We ran LDA on Al3Hf2C4 (P6_3/mmc, No. 194) (sheared by +5.4% between the [0001] and [1-100] axes) and found that its average DOS within approximately ±0.4 eV of the Fermi level is 0.103 states/eV per atom.
When a sheet of FeCa2O3Cl is calculated with r2SCAN, the average DOS within approximately ±0.2 eV of the Fermi level is 0.103 states/eV per atom, the spin polarisation near the Fermi level is -37.37 % and the maximum atom-resolved spin moment is 3.911 μB.
We ran PBE on NbTa3N4O4 (Cm, No. 8) ((100) biaxial strain, ε = -3%) (remark: doubtful) and found that its hole eff. mass (directional harmonic avg.) is 1.188 m0.
We ran rigid-ion Morse (force field) on Sn2GeSiO8 (P2/m, No. 10) (+4.5% biaxial strain parallel to (001), zero out-of-plane strain) and found that its energy relative to the unstrained structure is 68.09 meV/atom and its average in-plane stress (σ_xx + σ_yy)/2 (tensile > 0) is 21.10 GPa.
We ran SevenNet-0 (machine-learned potential) on ordered ZnS0.5Se0.5 (P3m1, No. 156) ((0001) biaxial strain, ε = -1%) and found that its atomic volume is 21.6 Å3/atom.
We ran PBE on a sheet of Bi4SeTe5 (+1% uniaxial strain along a shortest lattice vector) and found that its energy relative to the unstrained structure is 0.423 meV/atom and its 2D uniaxial stress σ (positive in tension) is 0.501 N/m.
We ran GFN1-xTB (tight binding) on CuPt-ordered GaP0.5As0.5 (R3m, No. 160) and found that its bulk modulus B_0 is 63 GPa.
When TaZrAlC3 (C2/m, No. 12) is calculated with PBE, the atomic volume is 11.4 Å3/atom.
When B20 cobalt monosilicide (+3.6% biaxial strain parallel to (001), zero out-of-plane strain) is calculated with PBEsol, the energy relative to the unstrained structure is 42.29 meV/atom and the average in-plane stress (σ_xx + σ_yy)/2 (tensile > 0) is 16.26 GPa.
When a sheet of tungsten telluride (WTe2) is calculated with LDA, the ionization potential is 4.98 eV.
When TaCrN2 (Cm, No. 8) is calculated with PBEsol (remark: not the ground state; doubtful), the maximum atom-resolved spin moment is 1.578 μB.
We ran r2SCAN on Pd8In3Sn (P-6m2) (at 8 GPa) and found that its theoretical band gap E_g is 0.00 eV.